Calculated properties

Q: What does DFT (r2SCAN) give for enargite-type copper selenophosphate?
A: The nearest neighbours (P–Se) is 2.26 Å and the nearest neighbours (Cu–Se) is 2.38 Å.

Task: estimate the r2SCAN+U+rVV10 result for Cd2MnBr6 (P-31m).
Answer: nearest neighbours (Mn–Br) 2.71 Å and nearest neighbours (Cd–Br) 2.78 Å

Task: estimate the DFT (r2SCAN) result for Sr3CoIrO6 (R-3c).
Answer: nearest neighbours (Ir–O) 2.02 Å, nearest neighbours (Co–O) 2.16 Å and nearest neighbours (Sr–O) 2.46 Å

Q: What does r2SCAN+rVV10 give for BaCaZn (P4/nmm)?
A: The nearest neighbours (Ca–Zn) is 3.16 Å and the nearest neighbours (Ba–Zn) is 3.47 Å.

Q: What does DFT (r2SCAN) give for Ta2Ru (I4/mmm)?
A: The nearest neighbours (Ta–Ru) is 2.75 Å.

Q: What does r2SCAN+U give for YMn2O5 (Pbam)?
A: The nearest neighbours (Mn–O) is 1.86 Å and the nearest neighbours (Y–O) is 2.32 Å.

Q: What does r2SCAN+rVV10 give for SrB2H6 (R3m)?
A: The nearest neighbours (B–H) is 1.23 Å and the nearest neighbours (Sr–H) is 2.66 Å.

Task: estimate the r2SCAN+rVV10 result for ZnSiP (Cm).
Answer: nearest neighbours (Si–P) 2.26 Å and nearest neighbours (Zn–P) 2.31 Å

Task: estimate the DFT (r2SCAN) result for BaLa2ZnS5 (I4/mcm).
Answer: nearest neighbours (Zn–S) 2.29 Å, nearest neighbours (La–S) 2.83 Å and nearest neighbours (Ba–S) 3.42 Å

Task: estimate the r2SCAN+rVV10 result for BaYAgTe3 (Cmcm).
Answer: nearest neighbours (Ag–Te) 2.78 Å, nearest neighbours (Y–Te) 3.09 Å and nearest neighbours (Ba–Te) 3.46 Å

Task: estimate the r2SCAN+rVV10 result for CaLaRh (P3m1).
Answer: nearest neighbours (La–Rh) 2.74 Å and nearest neighbours (Ca–Rh) 2.91 Å

Task: estimate the DFT (r2SCAN) result for Mo2N (Pmmn).
Answer: nearest neighbours (Mo–N) 2.11 Å

Task: estimate the DFT (r2SCAN) result for rankinite (tricalcium disilicate).
Answer: nearest neighbours (Si–O) 1.61 Å and nearest neighbours (Ca–O) 2.27 Å

Task: estimate the DFT (r2SCAN) result for V3AlC2 (P63/mmc).
Answer: nearest neighbours (V–C) 1.99 Å and nearest neighbours (V–Al) 2.74 Å

Q: What does DFT (r2SCAN) give for Sm2OS2 (P21/c)?
A: The nearest neighbours (Sm–O) is 2.31 Å and the nearest neighbours (Sm–S) is 2.81 Å.

Q: What does DFT (r2SCAN) give for Ba6Fe25S27 (P-4m2)?
A: The nearest neighbours (Fe–S) is 2.32 Å and the nearest neighbours (Ba–S) is 3.13 Å.

Q: What does DFT (r2SCAN) give for ordered Cd0.75Zn0.25S (P-43m)?
A: The nearest neighbours (Zn–S) is 2.36 Å and the nearest neighbours (Cd–S) is 2.54 Å.

Q: What does DFT (r2SCAN) give for Y6Zn23P (Fm-3m)?
A: The nearest neighbours (Zn–Zn) is 2.59 Å and the nearest neighbours (Y–P) is 2.70 Å.

Task: estimate the DFT (r2SCAN) result for Ni2Sc2O7 (Fd-3m).
Answer: nearest neighbours (Ni–O) 1.85 Å and nearest neighbours (Sc–O) 2.05 Å

Task: estimate the r2SCAN+rVV10 result for TaSeS (P3m1).
Answer: nearest neighbours (Ta–S) 2.47 Å and nearest neighbours (Ta–Se) 2.59 Å

Q: What does r2SCAN+rVV10 give for BaMnSi (P4/nmm)?
A: The nearest neighbours (Mn–Si) is 2.61 Å and the nearest neighbours (Ba–Si) is 3.34 Å.

Q: What does DFT (r2SCAN) give for CuP2 (P21/c)?
A: The nearest neighbours (P–P) is 2.20 Å and the nearest neighbours (Cu–P) is 2.25 Å.

Q: What does r2SCAN+rVV10 give for C5H3Br2HgI2N (C2/c)?
A: The nearest neighbours (C–H) is 1.08 Å, the nearest neighbours (C–N) is 1.33 Å, the nearest neighbours (C–C) is 1.39 Å, the nearest neighbours (C–Br) is 1.89 Å, the nearest neighbours (Hg–N) is 2.52 Å and the nearest neighbours (Hg–I) is 2.65 Å.

Q: What does r2SCAN+rVV10 give for MoNF3 (P-1)?
A: The nearest neighbours (Mo–N) is 1.67 Å and the nearest neighbours (Mo–F) is 1.84 Å.

Task: estimate the r2SCAN+rVV10 result for Na14Mg2Te9 (P-3).
Answer: nearest neighbours (Mg–Te) 2.82 Å and nearest neighbours (Na–Te) 3.08 Å

Q: What does DFT (r2SCAN) give for Li2Mg2P3O9N (P213)?
A: The nearest neighbours (P–O) is 1.51 Å, the nearest neighbours (P–N) is 1.76 Å, the nearest neighbours (Li–O) is 1.89 Å and the nearest neighbours (Mg–O) is 2.04 Å.

Q: What does DFT (r2SCAN) give for cubic calcium titanium oxide (Pm-3m)?
A: The nearest neighbours (Ti–O) is 1.93 Å and the nearest neighbours (Ca–O) is 2.72 Å.

Q: What does r2SCAN+rVV10 give for Sb2SeS2 (Pnma)?
A: The nearest neighbours (Sb–S) is 2.47 Å and the nearest neighbours (Sb–Se) is 2.58 Å.

Q: What does r2SCAN+rVV10 give for VTe3 (Cmcm)?
A: The nearest neighbours (V–Te) is 2.69 Å.

Q: What does r2SCAN+rVV10 give for KNbH2Cl8 (P-1)?
A: The nearest neighbours (H–Cl) is 1.30 Å, the nearest neighbours (Nb–Cl) is 2.35 Å and the nearest neighbours (K–Cl) is 3.20 Å.

Task: estimate the r2SCAN+rVV10 result for PaHCl2 (R3m).
Answer: nearest neighbours (Pa–H) 2.19 Å and nearest neighbours (Pa–Cl) 2.89 Å

Q: What does DFT (r2SCAN) give for CrGa4 (Im-3m)?
A: The nearest neighbours (Cr–Ga) is 2.42 Å.